DFT results

compound & case & method & remark & oxygen-17 quadrupolar coupling C_Q [MHz] \\
\hline
amorphous InGaZnO4 & O atom (bonded to 2 In and 1 Ga; 3.65 Å from the defect) at an O vacancy holding two H (charge +2; as one H on metal and a hydroxyl; the missing O was bonded to 2 In and 1 Zn; nearest metals In at 2.0 Å, In at 2.3 Å, Zn at 2.7 Å, Ga at 3.4 Å and Ga at 3.6 Å) & HSE06 on r2SCAN geometries & such values missed their lab check; a learned potential made the glass; the structure isn't a minimum in HSE06 & 6.66 \\